Computed values

Formula  Case  Method  Remark  Result
thermal atomic layer deposition of Rh on Rh(111) from Rh(acac)(CO)2 and B2H6, with the metal precursor dosed first  doses: 10 Pa for 2 s then 100 Pa for 10 s, with 5 s purges, acac: acetylacetonate  a mean-field microkinetic model on r²SCAN+rVV10//rev-vdW-DF2 (worse than guessing on published processes)  this model missed its lab check; the model has no sink for the precursor's carbon, so any that stays limits growth; saturation is unsure, as dense layers rebuild the surface; the slab's lower magnetic state isn't used; no growth of Rh, with solid B13C2 favoured; that may be false, as this functional puts deposition too far uphill  net Rh growth per cycle at 100 °C 0.00 atoms/nm²
thermal RhSi ALD (first pulse: Rh(CH2CHCH2)3, second pulse: Si3H8, substrate: Si-terminated RhSi(011), prototype: MnP, axes: b < a < c)  doses: 10 Pa for 2 s then 100 Pa for 10 s, with 5 s purges  a mean-field microkinetic model on r²SCAN+rVV10//rev-vdW-DF2 (worse than guessing on published processes)  this model missed its lab check; growth from the precursor alone may be false; the precursor already loosens a ligand as it lands; the model has no sink for the precursor's carbon, so any that stays limits growth; self-limited growth, with solid C favoured  net Rh growth per cycle at 200 °C 0.43 atoms/nm²; net Si growth per cycle at 200 °C 0.58 atoms/nm²; net Rh growth per cycle at 300 °C 2.0 atoms/nm²; net Si growth per cycle at 300 °C 2.6 atoms/nm²